Calculated properties

crystal, space group, functional, average volume per atom [Å³/atom]
Li2PdCl6, Pnnm, HSE06+D3, 19.9